DFT results

Compound	Space group	Theory	Result
Ca2AuP	Amm2	r2SCAN	EFG Vzz (P) -4.38 ×10²¹ V/m²; EFG asymmetry parameter η at the P site 0.15
C₄H₈Cd₃N₆O₁₀S₂	P2₁/c	r2SCAN	r2SCAN gap without SOC 4.95 eV
Mg2Ag8Ga	C2/m	r2SCAN	ρλ product along the least favorable axis 13.0 ×10⁻¹⁶ Ω m²
Sn₃Ba₂S₈	C2/m	r2SCAN+rVV10 shifted to the HSE06 gap	RI at 589 nm (vibration direction 7° from a) 2.52; RI at 589 nm (close to the ab-plane normal) 2.60; refractive index along the b axis at 589 nm 2.60
Rh₃MnSr₂Ge₄	P-4m2	r2SCAN	EFG Vzz (Sr) 1.77 ×10²¹ V/m²; EFG asymmetry parameter η at the Sr site 0.26; modulus of the strontium nuclear quadrupole coupling e²Qq/h 13.1 MHz; highest NQR transition frequency for Sr 2.17 MHz; EFG Vzz (Mn) 3.39 ×10²¹ V/m²; EFG asymmetry parameter η at the Mn site 0.00
ordered Zr₀.₅Ti₀.₅Fe	P4/mmm	r2SCAN	plasma energy ħω_p 5.45 eV; rms band velocity at the Fermi level 4.66 ×10⁵ m/s; electrical resistivity times electron MFP 8.72 ×10⁻¹⁶ Ω m²; plasma frequency along the direction where it is lowest 5.39 eV; maximum plasma energy ħω_p 5.47 eV; product of bulk resistivity and mean free path (ρ0λ) along the optimal axis 8.55 ×10⁻¹⁶ Ω m²
W₂YbLiO₈	P2/c	r2SCAN shifted to the HSE06 gap	direct optical absorption onset E_onset at 1 μm⁻¹ 4.68 eV; calculated absorption threshold measured from the band-gap energy 0.04 eV; direct optical absorption onset E_onset at 10 μm⁻¹ 7.70 eV; direct absorption coefficient at 589 nm 0.00 per μm; limiting efficiency of a 0.5-micrometre-thick solar cell based on the direct absorption spectrum 0.0 %
Al₅MnHf	P4/mmm	r2SCAN	magnetic moment per atom 0.0 μB per atom